interstitial hydrogen near the interface of a HfO2/SiO2 stack on Si0.5Ge0.5(001) strained to the Si lattice, 6.7 Å into the Si0.5Ge0.5 from interface 1, the upper (001) face of Si0.5Ge0.5 against SiO2, bonded to 1 Ge + 1 Si at charge +1, bonded to 1 Si at charge -1, Fermi level at the VBM of Si0.5Ge0.5, against H2 molecules
functional: HISS
remark: one site in one model; includes a wider rearrangement of the stack; its depth differs with its charge; not checked against measurements
formation energy (charge +1): 1.10 eV

a-In-Ga-Zn-O (In:Ga:Zn = 5:1:3) containing an F_i defect, fluoride site in the -1 state, F bound to 3 In (2.23, 2.27, 2.32 Å), EF at the CB edge, vs. ½F2
functional: HSE06
remark: a learned potential made the glass; not checked against measurements; one site in one model
formation energy (charge -1): -2.39 eV

BH on Mo(321)
functional: RPBE//rev-vdW-DF2
remark: the same calculation in rev-vdW-DF2 missed its lab check
formation energy (against BH3(g) and H2(g)): -1.76 eV

a-In-Ga-Zn-O (In:Ga:Zn = 2:1:1) containing an Cl_i defect, vs. ½Cl2, Fermi level set to the CB edge, relaxed site structure for q = -1: twofold-coordinated chloride, r(Cl–In) = 2.58 Å and 2.65 Å
functional: HSE06 (relaxed in HSE06)
remark: a learned potential made the glass; not checked against measurements; one site in one model
formation energy (charge -1): -1.65 eV

SiN on Ir(111)
functional: optB88-vdW//rev-vdW-DF2
remark: the same calculation in rev-vdW-DF2 missed its lab check
formation energy (against NH3(g), SiH4(g) and H2(g)): -0.36 eV

self-trapped-hole peroxide state (q = +2) in low-density amorphous InGaZnO4 (ρ = 4.75 g/cm³), in a few-Å radius around an O site at the VB edge (original nearest neighbors Zn 1.85 Å, Zn 1.91 Å, In 2.08 Å), EF at the CB edge, perfect film as reference
functional: DD-PBE0
remark: a learned potential made the glass; not checked against measurements, and a related check on crystals missed; one site in one model; includes a lasting rearrangement of the glass
formation energy (charge +2): 5.42 eV

N on O's site in amorphous In-Ga-Zn oxide (In:Ga:Zn = 2:1:3), at an O site originally bonded to In at 2.19 Å, In at 2.22 Å, In at 2.23 Å, In at 2.25 Å, Fermi level at the conduction band minimum, against ½N2 and ½O2
functional: HSE06 (relaxed in HSE06)
remark: a learned potential made the glass; not checked against measurements, and a related check on crystals missed; one site in one model
formation energy (charge +1): 5.56 eV
formation energy (charge -1): 3.98 eV

Al(CH3)3Cl adspecies on the Al termination of Al3Ta(110)
functional: r²SCAN+rVV10//rev-vdW-DF2
remark: the same calculation in rev-vdW-DF2 missed its lab check
formation energy (against Al(s), CH4(g), HCl(g) and H2(g)): -0.31 eV